Computed values

crystal	space group	system	theory	result
ordered Al1.5Ga0.5S3	Cm	-	SevenNet-0 (machine-learned potential)	shear modulus (Hill average) 15.37 GPa; Young's modulus (Hill average) 38.96 GPa; highest zone-centre vibration of the computed cell 477.2 cm⁻¹; energy of mixing from Ga2S3 and Al2S3 in the I41md structure 0.892 meV/atom; Poisson's ratio (Hill average) 0.268; longitudinal speed of sound in a polycrystal 4.609 km/s
CoGeNi	P-62m	(10-10) facet, 22.8 Å slab	r²SCAN+rVV10	density of states within about 0.2 eV of the Fermi level 0.669 states/eV per atom; spin polarisation near the Fermi level -43.49 %; largest spin moment on one atom 1.700 μB